crystal	system	functional	remark	¹⁷O quadrupole coupling C_Q (eQV_zz/h) [MHz]
amorphous InGaZnO4 of low density (4.75 g/cm³)	O atom (bonded to 1 In, 1 Ga and 2 Zn; 3.96 Å from the defect) at interstitial H (charge -1; as a hydroxyl; nearest metals Ga at 2.5 Å, Zn at 2.7 Å, In at 2.8 Å, In at 3.1 Å and In at 3.1 Å)	LAK on r²SCAN geometries	such values missed their lab check; a learned potential made the glass; metals trap two of the electrons, and in HSE06 such forms are almost never as stable as charge +1; includes a lasting rearrangement of the glass	3.22